With r2SCAN, we obtain for BiScNbO$_{6}$ (bismuth scandium niobium oxide) (space group P4$_{2}$nm) an imaginary part of the interband dielectric function at 0.5 eV of 11, an imaginary part of the interband dielectric function at 0.75 eV of 3.0, an imaginary part of the interband dielectric function at 1 eV of 0.18, an imaginary part of the interband dielectric function at 1.25 eV of 0.07, an imaginary part of the interband dielectric function at 1.5 eV of 0.37 and an imaginary part of the interband dielectric function at 2 eV of 3.3.